Calculated properties

| crystal | symmetry | system | functional | remark | result |
|---|---|---|---|---|---|
| SnBi4Te7 | P-3m1 | +1.5% biaxial strain in the (0001) plane | rev-vdW-DF2 | - | total energy per atom referenced to zero strain 2.850 meV/atom; mean biaxial stress (tension positive) 0.878 GPa |
| monoclinic HgBe₃S₄ | Pm | at 4.5 GPa | DFT (PBEsol) | - | lowest q = 0 optical phonon frequency ν_opt (minus sign if imaginary) 37.40 cm⁻¹; orientationally averaged electronic relative permittivity εr,∞ 6.594; direction-averaged n(0) 2.568 |
| monoclinic Sn₂TiGeS₄Se₄ | C2 | - | PET-OMAD-S (machine-learned potential) | without LO-TO splitting | maximum zone-center phonon frequency (no LO-TO splitting) 430 cm⁻¹ |
| rhombohedral MgCdSSe | R3m | - | DFT (PBEsol) | - | lattice parameter a 3.840 Å; length of lattice vector c 18.78 Å; density ρ 5.146 g/cm3; average nearest-neighbor distance 2.678 Å |
| rhombohedral InGaPBi | R3m | - | DFT (PBE) | - | c33 88.56 GPa; c44 20.28 GPa |
| Sr2ZrCAs4 | C2/m | - | DFT (PBE) | - | average volume per atom 21.7 Å^3/atom |
| CrMnSe2 | P4/mmm | - | DFT (PBE) | - | average DOS within approximately ±0.2 eV of the Fermi level 0.470 states/eV per atom; Fermi-surface average of vF 5.515 10⁵ m/s; spin polarization near EF 38.08 %; largest local spin magnetic moment μ_spin 4.204 μ_B |
| orthorhombic Ga₂B₂N₃As | Pmm2 | at 8 GPa | GW (G0W0@PBE) | - | calculated bandgap 1.22 eV |
| rhombohedral TaTiCN | R3m | - | DFT (PBEsol) | - | average DOS within approximately ±0.2 eV of the Fermi level 0.326 states/eV per atom; Fermi-surface average of vF 6.848 10⁵ m/s |
| monoclinic ordered CdS₀.₅Se₀.₅ | Cm | Cm site ordering, fraction of unlike pairs = 56% | DFT (PBE) | - | average volume per atom 27.9 Å^3/atom |
| Th2CoAu3 | P-6m2 | - | r2SCAN meta-GGA | - | net magnetic moment μ 0.23 μB/atom |
| monoclinic Ga₃AsP₂O₁₂ | C2 | +1.6% biaxial strain parallel to (001) | DFT (PBEsol) | - | total energy per atom referenced to zero strain 0.847 meV/atom; mean biaxial stress (tension positive) 0.957 GPa |